Computed values

- rhombohedral W2MoC3 (R32, #155): PBE ρλ figure of merit for c-axis transport 36.55 10⁻¹⁶ Ω m², mixing energy relative to WC and MoC in the P-6m2 structure -0.601 meV atom⁻¹
- trigonal ordered Cd0.5Zn0.5O (P3m1, #156), Ag_Cd center (site 2 of 2), 1 in 8: r2SCAN calculated energy of the lowest unoccupied state relative to the highest occupied state 0.000 eV
- SiO2, (110) film, about 12 Å thick, with Se for the outermost O: LDA ionisation energy 6.8 eV
- cubic ordered AgBr0.75Cl0.25 (Pm-3m, #221), neutral V_Cl center, 32-atom cell, from the pure elements: PET-MAD-S 1.6+D3(BJ) (machine-learned potential) E_f 3.0 eV
- Al4Sb3P (P-43m), neutral Sb interstitial, 32-atom cell: PBEsol (remark: doubtful) total spin moment m_s of the cell 0.497 μB, max. atomic spin moment m_s 0.085 μB
- beta-AlCo: PBE+D2 mean density of states in a window of roughly ±0.2 eV centred on E_F 0.443 states/eV per atom, average Fermi velocity 3.041 10⁵ m/s
- tetragonal ZnCd2Te3 (I-4m2, #119), (100) face, 4.6 Å film: PBE+D3(BJ) (remark: doubtful: it includes the strain energy of another functional's geometry) surface energy σ 0.4 J/m^2
- η2-AlCu (C2/m), (100) surface, 8.8 Å film: PBEsol mean NN distance 2.452 Å, slab thickness between the outermost nuclei 7.340 Å, shortest nearest-neighbor distance 2.416 Å